DFT results

According to r2SCAN, Mo substituting for Sc in ScZrN2 in P4/mmm (1 in 8) has a ΔE<sub>sub</sub> of 3.77 eV. According to r²SCAN+rVV10+SOC, substitutional Pb on the Sb site in rhombohedral SnSbAs<sub>2</sub> in R3m (1 out of 7) (remark: doubtful: it includes the strain energy of another functional's geometry) has a ΔE<sub>sub</sub> of -0.09 eV. At the r2SCAN level, substitutional Sb on the Sn site (12-fold site) in monoclinic ZrTi<sub>6</sub>Sn<sub>4</sub> in C2/m (1 out of 12) shows a ΔE<sub>sub</sub> of -0.47 eV. According to PET-OMat-S (machine-learned potential), substitutional Te on the S site (site 2 of 3) in orthorhombic Cu<sub>2</sub>CdSiS<sub>4</sub> in Pmn2<sub>1</sub> (1 out of 16) has a ΔE<sub>sub</sub> of 1.16 eV. According to HSE06, Se substituting for Sb (next to 4 Ga) in GaAlAsSb in P3m1 (1 in 9) (remark: doubtful: it includes the strain energy of another functional's geometry) has a ΔE<sub>sub</sub> of 0.17 eV. According to MACE-MPA-0 (machine-learned potential), substitutional S on the O site (next to 1 Ti and 3 Zn) in ordered inverse spinel Zn<sub>2</sub>TiO<sub>4</sub> (1 out of 16) has a ΔE<sub>sub</sub> of 2.93 eV. According to r2SCAN, Ni substituting for Rh in RuRhAl2 in Fm-3m (1 in 8) (remark: doubtful) has a ΔE<sub>sub</sub> of 0.78 eV. At the HSE06 level, substitutional Sc on the Zr site (next to 5 Rh and 3 Ru) in trigonal Zr<sub>3</sub>RuRh<sub>2</sub> in P-3m1 (1 out of 18) shows a ΔE<sub>sub</sub> of -0.67 eV. At the HSE06 level, substitutional Pt on the vanadium site in A15 V<sub>3</sub>Pd (1 out of 24) shows a ΔE<sub>sub</sub> of -1.08 eV. At the r2SCAN level, Cd substituting for Ga in K2LiGaAs2 in Cmce (1 in 4) shows a ΔE<sub>sub</sub> of 0.92 eV. According to MACE-MPA-0+D3(BJ) (machine-learned potential), substitutional Ge on the Sb site in rhombohedral Cs<sub>3</sub>SbTe<sub>3</sub> in R3m (1 out of 4) has a ΔE<sub>sub</sub> of 0.36 eV. At the PBEsol level, substitutional W on the Mo site in tetragonal Ta<sub>2</sub>Mo in P4/nmm (1 out of 8) shows a ΔE<sub>sub</sub> of 0.09 eV. According to r2SCAN, substitutional As on the Se site (site 5 of 5) in trigonal ZrSSe in P3m1 (1 out of 15) (remark: doubtful: it includes the strain energy of another functional's geometry) has a ΔE<sub>sub</sub> of 2.36 eV. At the optB88-vdW level, substitutional Pd on the Bi site in rhombohedral Ba<sub>2</sub>BiTaO<sub>6</sub> in R-3 (1 out of 4) (remark: doubtful: it includes the strain energy of another functional's geometry) shows a ΔE<sub>sub</sub> of 2.45 eV. According to r2SCAN, Pb substituting for Ti (site 2 of 2) in Ti4MnSe8 in R-3m (1 in 16) (remark: doubtful) has a ΔE<sub>sub</sub> of 3.17 eV. According to r2SCAN, F substituting for S in TiS in P63/mmc (1 in 18) has a ΔE<sub>sub</sub> of -0.11 eV. At the PET-MAD-S 1.6 (machine-learned potential) level, substitutional Ge on the Ga site (site 2 of 4) in monoclinic Ga<sub>4</sub>AlP<sub>3</sub>Sb<sub>2</sub> in Cm (1 out of 12) shows a ΔE<sub>sub</sub> of 0.97 eV. According to LDA, substitutional Ge on the Si site in B20 NiSi in P2<sub>1</sub>3 (1 out of 16) (remark: doubtful: it includes the strain energy of another functional's geometry) has a ΔE<sub>sub</sub> of 0.72 eV. At the AM05 level, substitutional Hf on the Ta site in A15 Ta<sub>3</sub>Au (1 out of 24) (remark: doubtful: it includes the strain energy of another functional's geometry) shows a ΔE<sub>sub</sub> of -0.39 eV. According to r²SCAN+D3(BJ), substitutional Ga on the Pt site in 1T-PtSe<sub>2</sub> (1 out of 9) has a ΔE<sub>sub</sub> of -0.07 eV. According to r2SCAN, I substituting for Cl (site 1 of 2) in Cs4AuHCl2 in P2/m (1 in 8) has a ΔE<sub>sub</sub> of 0.70 eV. At the vdW-DF3-opt2 level, substitutional Pb on the Ga site in orthorhombic ordered LaGa<sub>0.5</sub>Al<sub>2.5</sub> in Amm2 (1 out of 4) (remark: doubtful) shows a ΔE<sub>sub</sub> of 0.71 eV. According to r2SCAN, substitutional Zn on the In site (next to 12 Cu, 3 Hf and 1 In) in monoclinic HfCu<sub>8</sub>In<sub>3</sub> in Cm (1 out of 9) has a ΔE<sub>sub</sub> of -0.04 eV. At the rVV10 level, K substituting for Bi in rhombohedral Bi2Se3 in R-3m (1 in 14) shows a ΔE<sub>sub</sub> of 0.09 eV.